DFT results

## In3GaSe2S2 (space group R3m, No. 160)
N12-SX results
calculated band gap: 1.60 eV

## ScAl4P5 (space group I-4, No. 82)
DFT-r2SCAN results
calculated band gap: 2.09 eV